Simulation summary

[PBEsol] monoclinic V2Ta2Mo3 in C2/m, fixed V2W2Mo3 cell: calculated band gap = 0.00 eV
[LDA] monoclinic Ba2Zn2PBiO in Cm (remark: doubtful: it includes the strain energy of another functional's geometry): formation energy = -1.19 eV/atom
[r2SCAN+D3(BJ)] trigonal Sn4SSe6Te in P3m1, +3% [11-20] uniaxial strain: density of states within about 0.4 eV of the Fermi level = 0.128 states/eV per atom, energy relative to the unstrained cell = 5.548 meV/atom, uniaxial stress, positive in tension = 2.244 GPa
[evGW0@r2SCAN] Na2SnCl4I2 in I4/mmm: onset of strong absorption (10 per μm) = 5.312 eV, reflectance at 589 nm = 7.679 %, refractive index at 589 nm = 1.767, extinction coefficient at 589 nm = 0.000, refractive index at 193 nm = 1.901, extinction coefficient at 193 nm = 0.088
[rev-vdW-DF2] tetragonal Ge2Cu3ZnO6 in P4mm: calculated band gap = 0.00 eV
[HSE06] orthorhombic Cs2Zn3Cd5P2As4 in Fmm2: volume = 26.0 Å³/atom
[HSE06] rhombohedral In2Ga4AlP7 in R3m: calculated smallest direct gap = 2.061 eV
[r2SCAN] hexagonal RbHfBr3 in P63/mmc: density of states within about 0.2 eV of the Fermi level = 0.415 states/eV per atom
[SOGGA11] monoclinic Ca2LaYGa4Si4 in C2/m, fixed Ca2LaYAl4Si4 cell: density of states within about 0.4 eV of the Fermi level = 0.405 states/eV per atom
[MACE-MPA-0+D3(BJ) (machine-learned potential)] tetragonal Cs3ReO4 in I-42m (remark: doubtful: it relaxed to a cell whose proportions differ from the given one's by over 8%): lowest optical phonon at the zone centre (negative if imaginary) = 30.39 cm⁻¹
[rVV10] monoclinic C14H18Ag2Cl4N2 in C2/m, biaxially strained by +3% in the (001) plane: energy relative to the unstrained cell = 1.702 meV/atom, mean in-plane stress, positive in tension = 0.729 GPa
[PBEsol] monoclinic Mg4SSe2Te in C2: energy relative to the P-4m2 order = -1.265 meV/atom